First-principles data

Na3Ce2PaSe6 (C2/m) by r2SCAN+rVV10 -> 4p-projected electron count per Se site in the occupied bands 4.7, barycentre of the filled part of the Se 4p band referenced to the Fermi energy -3.85 eV
NdNiB5O10 (P21/c) by r2SCAN+U -> nearest-neighbour B–O distance 1.34 Å, nearest-neighbour Ni–O distance 2.04 Å, nearest-neighbour Nd–O distance 2.32 Å